With r2SCAN meta-GGA, we obtain for HfPbF₆ (space group P2₁/m, #11) a density of 7.65 g/cm3, an energy relative to competing phases of 19 meV/atom and a cohesive energy of 5.33 eV/atom.
With DFT (PBE), we obtain for ZrHfCl₈ (space group P2, #3) a density of 2.58 g/cm3, an energy relative to competing phases of 0 meV/atom and a cohesive energy of 4.27 eV/atom.
Calculations on Mn₄BaKAs₄ (space group P4/mmm, #123) with r2SCAN meta-GGA yield a density of 5.01 g/cm3, an energy relative to competing phases of 6 meV/atom, a cohesive energy of 3.53 eV/atom and a total DOS at the Fermi energy of 0.28 per eV per atom.
With r2SCAN+rVV10, we obtain for UPS (space group I4/mmm) a density of 8.47 g/cm3, an energy relative to competing phases of 17 meV/atom, a cohesive energy of 5.66 eV/atom and a total DOS at the Fermi energy of 0.84 per eV per atom.
With DFT (PBE), we obtain for PtLaSb (space group P6₃/mmc, #194) a density of 9.80 g/cm3, an energy relative to competing phases of 7 meV/atom, a cohesive energy of 5.33 eV/atom and a total DOS at the Fermi energy of 0.30 per eV per atom.
With DFT (PBE), we obtain for CuCa₂O₃ (space group Immm, #71) a density of 4.15 g/cm3, an energy relative to competing phases of 2 meV/atom and a cohesive energy of 4.95 eV/atom. In experiments on it, the density is 4.21 g/cm³ (single crystal, X-ray density).
Calculations on MnCsO₂ (space group I4̄2d, #122) with r2SCAN+U yield a density of 4.82 g/cm3, an energy relative to competing phases of 120 meV/atom and a total DOS at the Fermi energy of 0.32 per eV per atom.
With r2SCAN meta-GGA, we obtain for Al₄Cs₂O₇ (space group P1̄, #2) a density of 3.91 g/cm3 and a cohesive energy of 5.64 eV/atom.
Calculations on Ge₅As₂Te (space group C2/m, #12) with r2SCAN+rVV10 yield a density of 5.28 g/cm3, an energy relative to competing phases of 36 meV/atom and a cohesive energy of 3.63 eV/atom.
Calculations on RuCrGdB₆ (space group Imm2, #44) with r2SCAN meta-GGA yield a density of 7.18 g/cm3, a cohesive energy of 6.15 eV/atom and a total DOS at the Fermi energy of 0.33 per eV per atom.
With r2SCAN+U, we obtain for FeMn₂F₆ (space group P4₂/mnm, #136) a density of 4.01 g/cm3 and an energy relative to competing phases of 2 meV/atom.
Calculations on Al₂PtRu (space group P4/mmm, #123) with r2SCAN meta-GGA yield a density of 10.63 g/cm3, a cohesive energy of 5.77 eV/atom and a total DOS at the Fermi energy of 0.197 per eV per atom.